GaScN2 in Cm, No. 8, (010) surface plane, 6.7-Å-thick slab
functional: PBEsol
surface energy: 1.4 J/m²

PrAuAl in Pnma, (010) surface, 4.5 Å film
functional: PBEsol
surface energy: 1.3 J/m²

Pd5Pt in C2/m, No. 12, (100) surface plane, 4.5-Å-thick slab
functional: HSE06
remark: doubtful: it includes the strain energy of another functional's geometry
surface energy: 1.4 J/m²

Ca7Ba2 in P-31m, No. 162, (0001) surface plane, 9.7-Å-thick slab
functional: r²SCAN
surface energy: 0.5 J/m²

Zn4AuHf in P6/mmm, No. 191, (11-20) surface plane, 8.6-Å-thick slab
functional: HISS
remark: doubtful: it includes the strain energy of another functional's geometry
surface energy: 1.4 J/m²

Sc3Te4 in C2/m, No. 12, (001) surface plane, 6.3-Å-thick slab
functional: PBEsol
surface energy: 1.0 J/m²

Ta3Ni4 in I4/mmm, (100) surface, 7.8 Å film
functional: SOGGA
remark: doubtful: it includes the strain energy of another functional's geometry
surface energy: 3.3 J/m²

Cu2LiKBr4 in I222, No. 23, (001) surface plane, 4.2-Å-thick slab
functional: LDA
remark: doubtful: it includes the strain energy of another functional's geometry
surface energy: 0.3 J/m²

HgPo in P3121, (10-10) surface, 5.3 Å film
functional: PBEsol
surface energy: 0.3 J/m²

CoZr2Ge in P21/m, No. 11, (001) surface plane, 20.6-Å-thick slab
functional: HSE06
remark: doubtful: it includes the strain energy of another functional's geometry
surface energy: 1.7 J/m²

HfIr5Al4 in P4/mmm, (110) surface, 8.4 Å film
functional: HSE06
remark: doubtful: it includes the strain energy of another functional's geometry
surface energy: 2.6 J/m²

Nb5Au in Cmmm, (100) surface, 9.2 Å film
functional: LDA
remark: doubtful: it includes the strain energy of another functional's geometry
surface energy: 2.4 J/m²

CoSc in Pm-3m, No. 221, (110) surface plane, 13.0-Å-thick slab
functional: PET-OMat-S+D3(BJ) (machine-learned potential)
surface energy: 2.2 J/m²

Mg3Y3PtPd2 in P-62m, (10-10) surface, 6.3 Å film
functional: PET-OMat-S (machine-learned potential)
surface energy: 1.0 J/m²

SnNi8As2 in P-1, No. 2, (100) surface plane, 12.3-Å-thick slab
functional: MS-PBEl
remark: doubtful: it includes the strain energy of another functional's geometry
surface energy: 1.4 J/m²

NbTiC in R3m, No. 160, (11-20) surface plane, 6.2-Å-thick slab
functional: HSE06
remark: doubtful: it includes the strain energy of another functional's geometry
surface energy: 3.2 J/m²

HgCs2ClBr3 in Immm, No. 71, (100) surface plane, 8.2-Å-thick slab
functional: HSE06
surface energy: 0.1 J/m²

Cu2NiSr in R3m, No. 160, (11-20) surface plane, 6.2-Å-thick slab
functional: HSE06
remark: doubtful: it includes the strain energy of another functional's geometry
surface energy: 1.0 J/m²

Nb4C2SiGe in P-6m2, No. 187, (11-20) surface plane, 6.4-Å-thick slab
functional: r²SCAN
surface energy: 2.4 J/m²

SnPb2SSe2 in P-3m1, No. 164, (11-20) surface plane, 6.3-Å-thick slab
functional: r²SCAN
surface energy: 0.6 J/m²

RbCuO2 in C2/c, (100) surface, 15.9 Å film
functional: MACE-MPA-0 (machine-learned potential)
surface energy: 0.6 J/m²

In2AuPd in P-3m1, No. 164, (10-10) surface plane, 10.9-Å-thick slab
functional: r2SCAN+SOC
remark: doubtful: it includes the strain energy of another functional's geometry
surface energy: 0.8 J/m²

Bi2Ti3HfP2 in P3m1, No. 156, (11-20) surface plane, 7.3-Å-thick slab
functional: MACE-MPA-0 (machine-learned potential)
surface energy: 1.3 J/m²

RhMnHf2 in Fm-3m, No. 225, (110) surface plane, 6.7-Å-thick slab
functional: HSE06
remark: doubtful: it includes the strain energy of another functional's geometry
surface energy: 1.6 J/m²